Calculated properties

We ran PET-OMat-S (machine-learned potential) on Al3As2Sb (Imm2) and found that its lowest Γ-point phonon frequency excluding acoustic modes (imaginary reported as negative) is 75.06 cm⁻¹.